DFT results

r2SCAN predicts that the Ag_Cu-N_i pair in Cu [Fm-3m, cubic] (108-site supercell) has an Ag–N interatomic distance (most energetically favourable geometry identified) of 3.06 Å.
ωB97X-D3(BJ) predicts that gaseous Ag(NH3) (name: amminesilver) has an Ag–N distance of 2.497 Å.